First-principles data

RbNaAg2Se2 (P-3m1)
functional: PET-MAD-S 1.6 (machine-learned potential)
GH: 15.04 GPa
VRH Young's modulus: 38.70 GPa
c11: 78.35 GPa
c12: 35.81 GPa
c13: 18.76 GPa
c33: 24.70 GPa

Ca6ZrSe8 (Fm-3m), ε_biax = +2.4% in the (111) plane, all other strains zero
functional: DFT-r2SCAN
lowest zone-centre optic mode frequency (negative when imaginary): 77.23 cm⁻¹
ε∞ (isotropic average): 5.213
isotropically averaged refractive index n(λ → ∞): 2.283
optical birefringence (extraordinary minus ordinary): -0.005

Ti3RhCo2 (P4/mmm)
functional: MGGAC
remark: doubtful
net magnetic moment μ: 0.43 Bohr magnetons per atom

TaNbRh2Pt2Zn2 (C222)
functional: DFT-HSE06
heat of formation: -0.76 eV/atom

Hf2PtS4Se2 (P3m1)
functional: MACE-MPA-0+D3(BJ) (machine-learned potential)
volume per atom: 21.4 Å3/atom

CaLiSb (I4/mmm)
functional: WC
volume per atom: 25.7 Å3/atom

InAlSb2 (P-4m2), -1.6% biaxial strain in the (001) plane
functional: DFT-r2SCAN
strain energy: 4.001 meV/atom
mean in-plane stress σ∥ (positive = tensile): -1.263 GPa

Co2HfSi2 (I4/mmm), (100) in-plane biaxial strain of +1.5%
functional: DFT-HSE06
electronic DOS in a window of about ±0.2 eV centered on the Fermi energy: 0.290 states/eV per atom
strain energy: 6.783 meV/atom
mean in-plane stress σ∥ (positive = tensile): 5.614 GPa

Al2PSb (R3m), on the lattice of Ga2PSb
functional: DFT-PBEsol
lowest zone-centre optic mode frequency (negative when imaginary): 39.48 cm⁻¹

Hf3ZrSn2C2 (P3m1)
functional: DFT-r2SCAN
electronic DOS in a window of about ±0.2 eV centered on the Fermi energy: 0.354 states/eV per atom

W3SiGe5 (C2)
functional: DFT-r2SCAN
length of lattice vector a: 4.766 Å
b: 8.271 Å
lattice constant c: 6.745 Å
ρ: 11.78 g/cm³
mean nearest-neighbour (NN) spacing: 2.614 Å
β angle of the conventional unit cell: 90.25 deg

Ag2GeTe2S (Cmc21), at 1 GPa
functional: DFT-r2SCAN
longest Ge–X distance (X = first-shell neighbor): 2.537 Å
volumetric change: -2.070 %